rearranged form of amorphous SiO2 with OH, recoil ejection of OH from the surface, kick along the outward normal to the group OH as a whole, which has 1 O-Si bond to the surface and whose O lies 0.31 Å below the highest atom, 1.45 nm² cell at 0 K by HSE06 on r2SCAN geometries (remark: not checked against measurements; a learned potential made the glass) => unrelaxed removal energy of neutral OH (all atoms fixed) 6.01 eV
amorphous In-Ga-Zn-O (In:Ga:Zn = 1:3:2), In atom (bonded to 5 O at 2.05 to 2.25 Å), pristine, quenched model 5 by LAK on r2SCAN geometries (remark: such values missed their lab check, which had only other elements; a learned potential made the glass; the sign means little, as η is near 1) => ¹¹⁵In nuclear quadrupole coupling constant (C_Q) -248 MHz
one W adatom on W(110) with substitutional Al at x = 0.25 in the first atomic layer by r2SCAN+rVV10 (remark: not checked against measurements; the added element's arrangement is assumed) => surface migration energy by the hopping mechanism, easiest direction 1.799 eV
aqueous cleavage of the Si-Si bond of Si(BH3⁻)(SiH3)(OH)-SiH3 (a cluster model of silicon with boron) by OH⁻, with 3 extra explicit water molecules and 1 M etchant, via an associative route by ωB97M-V/C-PCM//B3LYP-D4 (remark: this method missed its lab check; the change with temperature is unreliable; continuum solvation is poor at so high a charge) => decadic logarithm of the Eyring–Polanyi rate per bond in s⁻¹ at 80 °C with etchant at 1 mol dm⁻³ 0.8
low-density a-InGaZnO₄ (ρ = 4.75 g/cm³), O atom (bonded to 2 In, 1 Ga and 1 Zn; 2.85 Å from the defect) at an O vacancy holding two H (charge +2; as one H on metal and a hydroxyl; the missing O was bonded to 2 In, 1 Ga and 1 Zn; nearest metals Zn at 2.0 Å, Ga at 2.1 Å, In at 2.6 Å, In at 2.7 Å and Ga at 3.3 Å) by LAK on r2SCAN geometries (remark: such values missed their lab check; a learned potential made the glass) => ¹⁷O QCC (C_Q) 2.61 MHz
SiH₂I* → SiHI* + H* on the Si-terminated C54-TiSi₂(111) surface by optB88-vdW//rev-vdW-DF2 (remark: the same calculation in rev-vdW-DF2 missed its lab check) => forward barrier Ea,fwd, referenced to the adsorbed reactant 0.33 eV
copper (Cu) (Fm-3m, #225), relaxed [111] tensile loading at a fixed hydrostatic pressure of 4 GPa, with the pressurized crystal as the stress and strain reference by PBEsol (remark: past the first instability in r2SCAN) => true stress σ at a tensile strain of 12.5% 23.3 GPa, true stress σ at a tensile strain of 15% 25.7 GPa, true stress σ at a tensile strain of 17.5% 27.4 GPa, true stress σ at a tensile strain of 20% 28.6 GPa, true stress σ at a tensile strain of 22.5% 29.2 GPa, true stress σ at a tensile strain of 25% 29.4 GPa
perovskite SrTiO3 with 1 Ga for Ti and 1 F for O in 8 formula units, lowest arrangement found, stress-free, space group Pm, pseudocubic axes a ≤ b ≤ c by LDA (remark: the same calculation in r2SCAN+rVV10 missed its lab check; the cell is polar, so this may be a frozen ferroelectric's response; omits the quantum motion that keeps real SrTiO3 non-polar) => soft-mode frequency along the a axis 103 1/cm, b-axis soft-mode frequency 95 1/cm, c-axis soft-mode frequency 104 1/cm, a-axis soft-mode contribution normalized to the a-axis ionic dielectric constant 0.44, Δε_soft/ε_ion along b 0.60, soft-mode share of the c-axis lattice permittivity 0.15